First-principles data

When solute Mg atoms in dipalladium silicide (P-62m) (rich limits from the elemental reference phases or the onset of spontaneous vacancy formation, neglecting secondary compound phases) is calculated with RPBE on r2SCAN geometries (remark: the same calculation in r2SCAN missed its lab check; this route is in doubt), the equilibrium activation energy of diffusion by Pd vacancies, from its most stable site (Pd-rich) is 4.35 eV and the equilibrium activation energy of diffusion by Pd vacancies, from its most stable site (Si-rich) is 1.49 eV.